First-principles data

We ran BEEF-vdW on rescaled rev-vdW-DF2 geometries on B substituting for one Al atom in the outermost atomic layer of Al-terminated Al3Ti(110) (remark: the same calculation in rev-vdW-DF2 missed its lab check on pure metals) and found that its substitution energy E_sub with BH3 gas minus 3/2 H2 as the B reservoir and solid Al as the Al reservoir is 0.52 eV and its seg. energy (ref. like site at depth 5.4 Å, negative favors this site) is -0.62 eV.
We ran PBE0-D3(BJ) on gaseous ReCl3 (remark: a ground state's spin is unsure) and found that its ΔET–Q (E_triplet − E_quintet) is 26.6 kJ/mol and its energy of the broken-symmetry singlet relative to the quintet is 57.4 kJ/mol.
We ran harmonic transition-state theory on RPBE//rev-vdW-DF2 on acac* + H2O* → Hacac* + OH* on Rh(111) (Hacac: acetylacetone (enol), acac: acetylacetonate) (remark: the saddle is mainly another motion than the bond's breaking) and found that its log10 of the forward reaction rate per site in s⁻¹ at unit coverages and 200 °C is 6.3, its log10 of the forward reaction rate per site in s⁻¹ at unit coverages and 300 °C is 7.0, its log10 of the forward reaction rate per site in s⁻¹ at unit coverages and 400 °C is 7.5 and its log10 of the backward rate constant in site⁻¹ s⁻¹ at 300 °C and unit coverages is 11.3.
When SiH3(NMe2) adsorbed on bare MgO(100) (molecular adsorption, coverage 0.71 nm⁻²) is calculated with RPBE-D3//r2SCAN+rVV10 (remark: not checked against measurements), the E_slab+ads − E_slab − E_ads,free is -1.14 eV.
We ran RPBE//rev-vdW-DF2 on NO(ads) → N(ads) + O(ads) on δ-Ni2Si(100) (Ni-terminated, cell axes b < a < c) (remark: not checked against measurements) and found that its reaction energy at infinite separation of the adsorbed species is -0.91 eV.
We ran scalar-relativistic PBE0 on an isolated system of one neutral neon atom and one neutral germanium atom (lowest electronic state found, relative to the separated-atom limit) (remark: not checked against measurements) and found that its two-body interaction energy at 0.15 Å separation is 10676.2 eV, its two-body interaction energy at 0.2 Å separation is 6133.2 eV, its two-body interaction energy at 0.25 Å separation is 3929.1 eV, its two-body interaction energy at 0.3 Å separation is 2584.0 eV, its two-body interaction energy at 0.35 Å separation is 1747.1 eV and its two-body interaction energy at 0.4 Å separation is 1219.3 eV.
When the reaction GeH4(g) + Cl* → H* + GeH3Cl(g) (exchange with a surface group; the two bonds swap partners) at a surface Si atom on Si(001)-(2×1):Cl with a single Ge atom directly beneath the reaction site (in-plane supercell area 2.36 nm²) is calculated with rev-vdW-DF2//r2SCAN+rVV10 (remark: not checked against measurements), the energy of adsorption before reaction, with negative values for bound states is -0.11 eV, the reaction energy from separated reactants to separated products is 0.25 eV, the reaction energy ΔE, separated reactants → adsorbed products (before desorption) is 0.28 eV and the desorption energy of the gas-phase product is -0.03 eV.
When rock-salt HgTe [Fm-3m] (r2SCAN structure) is calculated with PBEsol + Boltzmann transport with a constant mean free path (remark: the same calculation in r2SCAN missed its lab check; without dispersion, so weakly bound layers or chains may lie too far apart; the lattice has imaginary phonons at 295 K in one or more functionals; the mean Hall coefficient's sign depends on the scattering that is assumed), the ordinary Hall coefficient for ωcτ ≪ 1 at 295 K (RH < 0 for electrons) is 1.47 ×10⁻¹⁰ m³/C.
We ran CCSD(T)//ωB97X-D3(BJ) on dissociative electron ionisation of an isolated CH2SH molecule giving neutral H2CS, H⁺ and 2 outgoing electrons (parent molecule: sulfanylmethyl radical) (remark: not checked against measurements) and found that its thermochemical threshold Eth(0 K) is 15.41 eV.
When CF3(ads) on W(110) is calculated with rev-vdW-DF2 (remark: this method missed its lab check; some starts fell apart, so it may be short-lived), the E_f [HF(g)/CH4(g)/H2(g) reference] is 1.87 eV.
When one Ru atom on free-standing graphene with a single C vacancy, at 2% biaxial tension is calculated with HSE06+rVV10 on r2SCAN+rVV10 geometries (remark: the same calculation in r2SCAN+rVV10 missed its lab check), the E_ads at the most favorable site, referenced to the isolated atom, positive for binding is 8.90 eV, the ΔETS for atom permeation, referenced to the gas-phase atom is -5.81 eV, the energy change from an adatom on the pristine sheet to the most stable site is -7.29 eV and the ΔETS for passing through the sheet (ref. adatom on pristine sheet) is -4.20 eV.
We ran RPBE-D3//r2SCAN+rVV10 on EtSH adsorbed on bare monoclinic HfO2(001) (coverage 0.95 per nm², reacted: split into C2H5S (on Hf) and H (on O), 1 S-H bond opened) (remark: not checked against measurements; the surface is metastable, as it has a lower form; other products may be lower) and found that its adsorption energy with surface reaction, referenced to the gas-phase molecule (exothermic negative) is -1.49 eV.
We ran scalar-relativistic r2SCAN on an isolated system of one neutral carbon atom and one neutral oxygen atom (best candidate found for the electronic ground state) and found that its energy separation of the two lowest-lying electronic configurations found at an internuclear distance of 0.3 Å is 0.23 eV, its energy separation of the two lowest-lying electronic configurations found at an internuclear distance of 0.35 Å is 0.02 eV and its energy separation of the two lowest-lying electronic configurations found at an internuclear distance of 0.4 Å is 0.70 eV.
When the metal atom (of those within 4 Å) whose 1s level changes most at interstitial H (charge +1) in a-In-Zn-O (cation ratio In:Zn = 1:3) is calculated with r2SCAN ΔSCF (remark: not checked against measurements; a learned potential made the glass; without the cell's charged background, about 0.2 eV higher per unit of positive charge; some sites include a lasting rearrangement of the glass), the Zn 2p binding energy minus its mean value in the defect-free film (averaged over 15 Zn sites) is 0.20 eV, the Zn 2p binding energy minus its mean value in the defect-free film (minimum over 15 Zn sites) is -0.33 eV and the Zn 2p binding energy minus its mean over Zn atoms in the defect-free film, highest of 15 sites where the atom in question is Zn is 0.96 eV.
We ran a collision-limit estimate on ωB97M-V//PBE0-D3(BJ) on the gas-phase reaction AlCl2(OMe) → AlCl2 + OMe (remark: not checked against measurements) and found that its common logarithm of an upper bound on the high-pressure-limit rate constant in s⁻¹ at 200 °C is -33.4, its common logarithm of an upper bound on the high-pressure-limit rate constant in s⁻¹ at 300 °C is -24.4 and its common logarithm of an upper bound on the high-pressure-limit rate constant in s⁻¹ at 400 °C is -18.0.
We ran r2SCAN ΔSCF on r2SCAN+rVV10 geometries on an In atom (bonded to 3 C, and to 3 Ru of the surface) of intact adsorbed InMe3 on Ru(0001)-(2×2) with 0.25 ML of O in hcp sites (adsorption density 0.99 nm⁻²) (remark: not checked against measurements; at best metastable, as a reacted form is lower) and found that its core-level In 3d5/2 binding-energy shift (relative to In bonded to 3 C in gaseous InMe3, after adding the adsorbate-free surface's work function) is -2.25 eV, its initial-state part of the In 3d5/2 shift (relative to In bonded to 3 C in gaseous InMe3, after adding the adsorbate-free surface's work function) is 0.46 eV and its final-state (screening) part of the In 3d5/2 shift (relative to In bonded to 3 C in gaseous InMe3, after adding the adsorbate-free surface's work function) is -2.71 eV.